Task: estimate the DFT (r2SCAN) result for trigonal Cu8AlSi2 (01-13) [P-3m1, #164].
Answer: vacuum work function 4.81 eV